Calculated properties

(110)-oriented YPbPS surface (P4/mmm), 5.8 Å film | rev-vdW-DF2 | electron affinity χ: 3.1 eV
(11-20)-oriented SnGe3 surface (R3m), 4.2 Å film, hydrogen-capped | LDA | electron affinity χ: 3.3 eV
(11-20)-oriented PbSiC2 surface (R3m), 10.2 Å film | PBEsol | electron affinity χ: 3.6 eV
tin dioxide (SnO2) (P3221), (0001) facet, 10.4 Å film | LDA | electron affinity χ: 5.8 eV [experimental value: SnO2 (P42/mnm): electron affinity = 4.45 eV]
(001)-oriented B1 magnesium oxide surface, 12.6 Å film | HSE06 | electron affinity χ: 1.4 eV [experimental value: MgO (Fm-3m): electron affinity = 0.85 eV]
(010)-oriented GaAl2P2As surface (Imm2), 11.7 Å film | r2SCAN | electron affinity χ: 4.2 eV
W2S3Se (Pmc21), two-dimensional structure, 1 layer | PBE+D3(BJ) (remark: doubtful) | electron affinity χ: 3.9 eV
BiSbSeTe2 (R3m), two-dimensional structure, 3 layers | rev-vdW-DF2 (remark: doubtful) | electron affinity χ: 4.7 eV
GeO2, (101) film, about 7 Å thick, with Se for the outermost O | PBEsol | electron affinity χ: 4.6 eV
InGaN2 (Cm), (010) surface, 5.0 Å film | vdW-DF2 | electron affinity χ: 5.0 eV
Na3Li3Cl4I2 (P2/m), (110) surface, 10.4 Å film | PBE | electron affinity χ: 2.3 eV
(100)-oriented Ge5Si surface (Imm2), 6.1 Å film, hydrogen-capped | PBE0@PBE | electron affinity χ: 2.7 eV
(110)-oriented rutile-type silica surface, 9.0 Å film | PBE+D3(BJ) | electron affinity χ: 4.2 eV [experimental value: SiO2 (phase not stated): electron affinity = 0.9 eV]
Ga4AlAs5 (Cm), (010) surface, 4.0 Å film | HSE06@PBE | electron affinity χ: 3.4 eV
(11-20)-oriented 3R-LaCuO2 surface, 3.9 Å film | LDA | electron affinity χ: 2.0 eV
In2AlAs3 (Imm2), (010) surface, 6.3 Å film | PBEsol | electron affinity χ: 4.6 eV
KSbO2 (C2/c), (001) surface, 9.2 Å film | PBEsol | electron affinity χ: 2.5 eV
(100)-oriented BaZnPF surface (P4/nmm), 8.3 Å film | r2SCAN | electron affinity χ: 2.4 eV
Sb4Se5S (Pmn21), sheet, 1 layer | PBE+D3(BJ) (remark: doubtful) | electron affinity χ: 4.3 eV
PbZrS2F2 (P4mm), two-dimensional structure, 1 layer | PBE+D3(BJ) (remark: doubtful) | electron affinity χ: 4.8 eV
(10-10)-oriented wurtzite aluminum nitride surface (P63mc), 5.4 Å film | PBE0@PBE | electron affinity χ: 2.5 eV [experimental value: AlN (P63mc): electron affinity = 1.9 eV]
(110)-oriented Mg3ZnO4 surface (P4/mmm), 8.5 Å film | PBEsol | electron affinity χ: 2.4 eV
bismuth oxyselenide (Bi2O2Se) (I4/mmm), (101) facet, 3.7 Å film | PBEsol | electron affinity χ: 3.5 eV
(010)-oriented alpha-lead fluoride surface (Pnma), 5.8 Å film | r2SCAN | electron affinity χ: 1.4 eV
(110)-oriented beta-magnesium pyrophosphate surface, 5.0 Å film | PBE | electron affinity χ: 2.7 eV
InTaS2Se2 (P21/c), (001) surface, 12.7 Å film | PBE | electron affinity χ: 5.5 eV
(100)-oriented TlSe-type thallium indium disulfide surface (I4/mcm), 3.9 Å film | r2SCAN+rVV10 | electron affinity χ: 4.1 eV
(11-20)-oriented ScInN2 surface (R-3m), 11.5 Å film | LDA | electron affinity χ: 3.9 eV
InGaSe2 (P-3m1), two-dimensional structure, 2 layers | PBE+D3(BJ) | electron affinity χ: 4.6 eV
(110)-oriented zinc-blende gallium antimonide surface (F-43m), 17.6 Å film | PBE | electron affinity χ: 4.1 eV [experimental value: electron affinity = 4.06 eV (single crystal, (110) face, photoelectric threshold minus gap)]
In4TeSe2S (Cm), two-dimensional structure, 2 layers | rVV10 (remark: doubtful) | electron affinity χ: 4.5 eV
(11-20)-oriented CdHgS2 surface (P3m1), 4.2 Å film | LDA | electron affinity χ: 4.1 eV